DFT results

We ran r2SCAN-L on tetragonal FeCo₂Al₄ (#139) and found that its formation energy is -0.45 eV/atom.
When Al6MoO12 (R-3) is calculated with PBEsol, the static dielectric constant is 25.1.
When NaAlSe2 (I-42d) is calculated with r2SCAN, the computed band gap is 3.31 eV.
We ran r2SCAN on orthorhombic WAlO₄ (#65) and found that its lattice constant a is 6.333 Å, its lattice constant b is 6.635 Å, its lattice constant c is 2.827 Å, its density is 7.682 g/cm³, its mean distance to the nearest neighbour is 1.896 Å and its shortest distance from W to its first shell of neighbours is 1.905 Å. In experiments on WAlO4 (C2/m), the density is 7.69 g/cm³ (single crystal).
We ran rev-vdW-DF2 on rhombohedral Ge₃Si₆C₅ (#160) and found that its formation energy is 0.56 eV/atom.
When CaNiSi3 (Cmmm) is calculated with r2SCAN, the formation energy is -0.49 eV/atom.
When hexagonal Hf₄AuCuC₂ (#187) is calculated with MACE-MPA-0 (machine-learned potential) (remark: without LO-TO splitting), the highest zone-center phonon is 397 cm-1.
When monoclinic C₈H₁₀P₂ (#14) is calculated with r2SCAN+D3(BJ) (remark: without LO-TO splitting), the highest zone-center phonon is 3082 cm-1.
We ran SevenNet-l3i5 (machine-learned potential) on tetragonal Mn₂IrRh₂PtAl₂ (#115) (ordered P-4m2 structure with 33% unlike-atom pairs) and found that its energy relative to the P-4m2 order with 100% unlike pairs is 31.60 meV/atom.
We ran PET-OMat-S (machine-learned potential) on orthorhombic Ge₃Si₃C₄ (#44) (+2.25% shear deformation between [010] and [100]) and found that its energy relative to the unstrained cell is 1.560 meV/atom and its shear stress is 1.640 GPa.
When trigonal Fe₃Al₂Si (#164) ((0001) biaxial strain, ε = -1%) is calculated with SevenNet-l3i5 (machine-learned potential), the volume is 11.1 Å³/atom.
When Mn2Co3Al (Cmmm) is calculated with optPBE-vdW (remark: doubtful: it includes the strain energy of another functional's geometry), the formation energy is -0.22 eV/atom.
We ran PBEsol on rhombohedral NaYIn₂Cl₆ (#146) and found that its computed band gap is 3.50 eV.
We ran PET-OMat-S (machine-learned potential) on orthorhombic YInTi₂O₇ (#74) and found that its volume is 11.8 Å³/atom.
We ran AK13 on monoclinic cobalt(III) chloride (CoCl₃) (#12) and found that its median energy of the optical transitions is 4.035 eV.
We ran PET-OMat-S (machine-learned potential) on orthorhombic ScInGe (#63) and found that its shear modulus (Hill average) is 32.00 GPa, its Young's modulus (Hill average) is 83.23 GPa, its Poisson's ratio (Hill average) is 0.301, its longitudinal speed of sound in a polycrystal is 4.287 km/s, its transverse speed of sound in a polycrystal is 2.289 km/s and its elastic Debye temperature is 275.6 K.